| Compound | Space group | Theory | Volume per atom [A^3/atom] |
|---|---|---|---|
| tetragonal CdSnSb$_{2}$ | I$\bar{4}$2d, tetragonal | r2SCAN meta-GGA | 35.0 |